[DLPNO-CCSD(T)/CBS//B3LYP-D4 plus ωB97M-V/SMD solvation] F⁻-induced Si–Si bond scission in the silicon model cluster SiF3–SiH2F in water, plus 3 explicit H2O, etchant conc. 1 M, proceeding associatively (remark: this method missed its lab check): Gibbs energy of the first intermediate relative to the separated reactants (adduct, 25 °C) = -27.2 kJ/mol, Gibbs energy of the second transition state relative to the separated reactants (Si-O forms, 25 °C) = -13.1 kJ/mol, Gibbs energy of the second intermediate relative to the separated reactants (adduct, 25 °C) = -15.0 kJ/mol, Gibbs energy of the third intermediate relative to the separated reactants (with the bond broken and a new group on the center, 25 °C) = 24.2 kJ/mol, Gibbs energy of the fourth transition state relative to the separated reactants (2 H transfers, 25 °C) = 35.3 kJ/mol, Gibbs energy of the product complex relative to the separated reactants (25 °C) = -153.8 kJ/mol
[HSE06 on r2SCAN geometries] amorphous In-Ga-Zn-O (In:Ga:Zn = 1:3:6), Ga atom (bonded to 5 O; 3.74 Å from the defect) at an O vacancy holding one H (charge +1; as H on metal; the missing O was bonded to 2 Ga and 1 Zn; nearest metals Ga at 1.8 Å, Ga at 1.8 Å, Zn at 2.6 Å, Zn at 3.2 Å and Ga at 3.4 Å) (remark: such values missed their lab check; a learned potential made the glass): quadrupole coupling C_Q of ⁷¹Ga = -17.9 MHz